DFT results

- amorphous oxide of Ga and Zn in the atomic ratio 1:2, Zn atom (with a share of the trapped electrons; neighbours O at 1.96 and 2.01 Å; nearest metal Zn at 2.45 Å; 1.54 Å from the defect) at an O vacancy holding one H (charge -1; as H on metal; the missing O was bonded to 1 Ga and 3 Zn; nearest metals Zn at 1.5 Å, Zn at 1.6 Å, Zn at 1.8 Å, Zn at 2.0 Å and Zn at 3.3 Å): r²SCAN ΔSCF (remark: not checked against measurements; a learned potential made the glass; metals trap two of the electrons, and in HSE06 such forms are almost never as stable as charge +1; without the cell's charged background, about 0.2 eV higher per unit of positive charge) Zn 2p BE shift vs. mean Zn BE of the defect-free film 0.53 eV
- a-In–Ga–Zn–O with cation ratio In:Ga:Zn = 5:1:3, O atom (bonded to 2 In and 1 Ga; 2.96 Å from the defect) at an O vacancy holding two H (charge +2; as one H on metal and a hydroxyl; the missing O was bonded to 3 In and 1 Zn; nearest metals In at 2.1 Å, In at 2.1 Å, In at 2.6 Å, Zn at 2.7 Å and In at 3.6 Å): HSE06 on r²SCAN geometries (remark: such values missed their lab check; a learned potential made the glass; includes a lasting rearrangement of the glass) NQCC C_Q for ¹⁷O 4.81 MHz
- InAl7N8 (Cm), Er on Al's site, an ordered alloy, on the 2a site with 4 N neighbours at a mean 1.91 Å: r²SCAN with HSE06 band edges + a polaron self-interaction correction (remark: may be too deep; the host's gap may be too narrow; 4f levels left out) ε(0/1+) − Ev 0.24 eV, Ec − ε(0/1+) 4.29 eV
- clean Ir(111) surface, B atom (in BH; bonded to H, and to 3 Ir of the surface) of reacted BH3 (split into BH (on Ir) and 2 × H (on Ir)), 0.98 nm⁻² coverage: RPBE ΔSCF on r²SCAN+rVV10 geometries (remark: its lab check passed, but had no case like this; other products may be lower) binding energy of the B 1s photoemission line (zero at the Fermi level, calibrated using one measured line) 188.80 eV
- polar orthorhombic (Pca21) ZrO2 with Yb on 6.25% of the cation sites and compensating vacancies on 1.56% of the O sites, stress-free, one quasi-random Zr30Yb2O63 cell, uniform polarization reversal with the polar and spacer layers swapping roles: LDA (remark: not checked against measurements) polarisation switching barrier 30.1 meV per formula unit, energy difference between the reversed and initial states at fixed dopant positions 15.7 meV per formula unit, Ps = ΔP/2 along the c axis 50.6 μC/cm2
- Br–H bond scission in HBr* to give Br* and H* on Si-terminated hexagonal MoSi₂(10-11): harmonic transition-state theory on RPBE//rev-vdW-DF2 (remark: the surface itself rearranges) log₁₀(k_−1/s⁻¹), reverse step, per site with θ = 1 for each reacting adsorbate, T = 300 °C 0.9
- amorphous InGaZnO4 of low density (5.53 g/cm³), Zn atom (bonded to 4 O at 1.89 to 2.07 Å), defect-free, quenched sample 5: r²SCAN with semicore states (remark: such values missed their lab check; a learned potential made the glass) zinc-67 quadrupolar coupling C_Q -20.1 MHz
- clean Mo(110) surface, Br atom (bonded to 3 Mo of the surface) of reacted HBr (split into Br (on Mo) and H (on Mo)), 0.89 nm⁻² coverage: r²SCAN ΔSCF on r²SCAN+rVV10 geometries (remark: other products may be lower) binding energy of the Br 3d5/2 photoemission line (zero at the Fermi level, calibrated using one measured line) 69.69 eV
- gas-phase dissociative ionization e⁻ + Si(NMe2)2 → Si(NMe2) + NMe2⁺ + 2 e⁻: r²SCAN-D4//ωB97X-D3(BJ) (remark: not checked against measurements; a ground state's spin is unsure; the ion is taken intact, though it has a lower isomer) thermochemical threshold at 0 K 11.87 eV
- acid hydrolysis of the Sn–O bond in the SnO₂ cluster model Sn(OH)₃-OSn(OH)₃ by aqueous H₃O⁺, hydrolysis in 1 M etchant with 2 extra explicit solvent waters: ωB97M-V/SMD//B3LYP-D4 (remark: this method missed its lab check; includes the metal's uptake of water; the metal may hold too few waters; forms with a further bridge, which can be much lower, were left out) electronic energy change on forming the reactant complex from the isolated reactants -156.1 kJ mol⁻¹, ΔE_elec(TS, Sn–O cleavage) vs. separated reactants -107.4 kJ mol⁻¹, product complex (PC) electronic energy relative to infinitely separated reactants -110.4 kJ mol⁻¹
- the aqueous cleavage of the Si-Si bond of Si(SiH3)(PH2)(OH)-SiH3 (a cluster model of silicon with phosphorus) by F⁻, 3 further explicit waters, etchant at 1 mol/L, associative path: ωB97M-V/SMD//B3LYP-D4 (remark: this method missed its lab check) electronic energy change on forming the reactant complex from the isolated reactants -44.3 kJ mol⁻¹, electronic energy of the first transition state (Si-F bond formation) relative to the separated reactants -36.6 kJ mol⁻¹, electronic energy of adduct IM1 with respect to the separated reactants -46.2 kJ mol⁻¹, second-transition-state electronic energy ΔE measured from the isolated reactants (Si–Si bond scission) 1.0 kJ mol⁻¹, electronic energy of the second intermediate (bond cleaved, new group on the central atom) relative to the separated reactants -10.4 kJ mol⁻¹, electronic energy of the hydrogen-transfer transition state (TS3) referenced to the infinitely separated reactants -1.4 kJ mol⁻¹
- gas-phase reaction Sn(OtBu)2 → Sn(OH)(OtBu) + Me2C=CH2: ωB97M(2)//PBE0-D3(BJ) (remark: not checked against measurements) one-step enthalpic barrier at 298 K 240.1 kJ mol⁻¹